Simulation summary

compound  space group  method  result
Na2BeF4  R-3  r2SCAN+rVV10  wavenumber of the lowest optical phonon at the Γ point 51 cm-1; frequency of the highest optical mode at the Γ point (LO–TO splitting included) 925 cm-1
Rb2Zn3Te4  C222  r2SCAN+rVV10  wavenumber of the lowest optical phonon at the Γ point 52 cm-1; frequency of the highest optical mode at the Γ point (LO–TO splitting included) 202 cm-1
Pt$_2$NaS$_3$  R$\bar{3}$m  r2SCAN+rVV10  wavenumber of the lowest optical phonon at the Γ point 67 cm-1; frequency of the highest optical mode at the Γ point (LO–TO splitting included) 358 cm-1
PdK$_2$As$_2$  Cmcm  r2SCAN+rVV10  wavenumber of the lowest optical phonon at the Γ point 46 cm-1; frequency of the highest optical mode at the Γ point (LO–TO splitting included) 291 cm-1
SrBaNBr  R$\bar{3}$m  r2SCAN+rVV10  wavenumber of the lowest optical phonon at the Γ point 38 cm-1; frequency of the highest optical mode at the Γ point (LO–TO splitting included) 431 cm-1; mean wavenumber of the polar vibrational modes 113 cm-1
MgCa$_5$P$_4$  Pnma  r2SCAN+rVV10  wavenumber of the lowest optical phonon at the Γ point 36 cm-1; frequency of the highest optical mode at the Γ point (LO–TO splitting included) 396 cm-1
NaGeNbO$_5$  P2$_1$/c  r2SCAN+rVV10  wavenumber of the lowest optical phonon at the Γ point 68 cm-1; frequency of the highest optical mode at the Γ point (LO–TO splitting included) 947 cm-1
PbCsClF$_2$  Cm  r2SCAN+rVV10  wavenumber of the lowest optical phonon at the Γ point 60 cm-1; frequency of the highest optical mode at the Γ point (LO–TO splitting included) 319 cm-1; mean wavenumber of the polar vibrational modes 106 cm-1
TlSbO$_3$  P$\bar{3}$1c  r2SCAN+rVV10  wavenumber of the lowest optical phonon at the Γ point 28 cm-1; frequency of the highest optical mode at the Γ point (LO–TO splitting included) 663 cm-1
InTeO$_3$F  P2$_1$/c  r2SCAN+rVV10  wavenumber of the lowest optical phonon at the Γ point 49 cm-1; frequency of the highest optical mode at the Γ point (LO–TO splitting included) 734 cm-1; minimum eigenvalue of the static dielectric tensor 6.48
Ba4AsNTe  I4mm  r2SCAN+rVV10  wavenumber of the lowest optical phonon at the Γ point 14 cm-1; highest zone-centre vibrational wavenumber excluding the longitudinal-optical (LO) shift 365 cm-1
Ga$_2$RaTe$_4$  I422  r2SCAN+rVV10  wavenumber of the lowest optical phonon at the Γ point 21 cm-1; frequency of the highest optical mode at the Γ point (LO–TO splitting included) 234 cm-1
neodymium oxybromide  P4/nmm  r2SCAN+rVV10  wavenumber of the lowest optical phonon at the Γ point 93 cm-1; frequency of the highest optical mode at the Γ point (LO–TO splitting included) 550 cm-1; minimum eigenvalue of the static dielectric tensor 10.16
InTl$_4$BrCl$_4$  R$\bar{3}$m  r2SCAN+rVV10  wavenumber of the lowest optical phonon at the Γ point 27 cm-1; frequency of the highest optical mode at the Γ point (LO–TO splitting included) 167 cm-1; mean wavenumber of the polar vibrational modes 34 cm-1
BeSO4  P-43n  r2SCAN+rVV10  wavenumber of the lowest optical phonon at the Γ point 118 cm-1; frequency of the highest optical mode at the Γ point (LO–TO splitting included) 1264 cm-1
Bi2CdO4  C2/m  r2SCAN+D4  wavenumber of the lowest optical phonon at the Γ point 60 cm-1; frequency of the highest optical mode at the Γ point (LO–TO splitting included) 563 cm-1